First-principles data

Within r2SCAN+rVV10, Ta₆Sr₄Cs₇O₂₀ (space group I4/mmm, tetragonal) is found to have a density of 4.47 g/cm3, a ΔE vs. competing phases of 1 meV per atom, an E_coh of 6.09 eV atom⁻¹ and an electronic density of states at the Fermi level N(EF) of 0.15 per eV per atom.
VSnO₄ (space group Cmmm, orthorhombic) was studied in HSE06 (remark: the magnetic order is undecided), where its net spin moment equals 0.17 μB per atom.
HgWV (space group P4/nmm, tetragonal) was studied in r2SCAN, where its formation energy from the elements equals 0.13 eV atom⁻¹.
Al₂Mg₂₃Sr₄₇P₄₈ (space group Pm, monoclinic) was studied in LAK, where its density equals 3.17 g/cm3 and its ΔE vs. competing phases equals 33 meV per atom.